Within HSE06, the (010) surface of Cd5S3SeTe (Imm2) (6.4 Å film) is found to have a computed band gap of 1.88 eV.
Within r2SCAN, a neutral I-site vacancy in tetragonal Ag₂HgI₄ (35-atom cell, from the pure elements) is found to have a formation energy of 2.18 eV.
Within vdW-DF3-opt1, a (110)-oriented surface of tetragonal V₃Ru₂ (P4/mmm, no. 123) (4.2 Å film) is found to have a density of states within about 0.2 eV of the Fermi level of 1.395 states/eV per atom.
Within sX-LDA, tetragonal TaMoO₄ (I4₁md, no. 109) is found to have a computed band gap of 0.00 eV.
Within r2SCAN, a Cl atom occupying an O lattice site in tetragonal Sr₂CoO₂Br₂ (I4/mmm, no. 139) (1 in 10) (remark: doubtful: it includes the strain energy of another functional's geometry) is found to have a substitution energy of 2.45 eV.
Within HSE06, a (11-20)-oriented surface of hexagonal LuTeH (P-6m2, no. 187) (7.7 Å film) is found to have a distance between the film's outermost nuclei of 6.646 Å and a shortest distance between two atoms of 2.038 Å.
A (100)-oriented surface of tetragonal La₅GaSe₄ (I4/m, no. 87) (9.6 Å film) was studied in HISS, where its density of states within about 0.2 eV of the Fermi level equals 0.389 states/eV per atom.
Within PBEsol, a (11-20)-oriented surface of rhombohedral SrMgAuAg (R3m, no. 160) (14.0 Å film) is found to have a density of states within about 0.2 eV of the Fermi level of 0.455 states/eV per atom.
Within HSE06, the (110) surface of Sr2MgZn (Fm-3m) (8.4 Å film) is found to have a computed band gap of 0.00 eV.
Within HSE06, tetragonal K₂CuO₂ (I4/mmm, no. 139) is found to have a net magnetic moment of 0.20 μB/atom.
Within r2SCAN, a (001)-oriented surface of orthorhombic SrCuSn₂ (Cmcm, no. 63) (9.0 Å film) is found to have a density of states within about 0.2 eV of the Fermi level of 0.462 states/eV per atom.
A neutral Pd vacancy in CsRbPdS2 (Imm2) (35-atom cell) was studied in HSE06 (remark: doubtful), where its computed widest gap near the Fermi level equals 1.332 eV.
Within PBEsol, a (110)-oriented surface of cubic Rh₂NiSn (Fm-3m, no. 225) (4.3 Å film) is found to have a work function of 4.75 eV.
Within PBEsol, tetragonal Mn₅FeCo₄ (P4/mmm, no. 123) is found to have a density of states within about 0.2 eV of the Fermi level of 0.939 states/eV per atom, a spin polarisation near the Fermi level of 80.72 %, a shear modulus (Hill average) of 112.0 GPa, a Young's modulus (Hill average) of 288.7 GPa, an elastic constant C11 of 322.0 GPa and an elastic constant C12 of 181.3 GPa.
Within HSE06, a neutral Ni-on-Br antisite defect in hexagonal FrNiBr₃ (P6₃/mmc, no. 194) (30-atom cell) is found to have a computed gap between filled and empty levels of 1.711 eV, a net spin moment of the cell of 11 μB and a largest spin moment on one atom of 1.647 μB.
Within r2SCAN, HfZr4Ag (P4/mmm) is found to have a lattice constant a of 3.193 Å and a lattice constant c of 12.99 Å.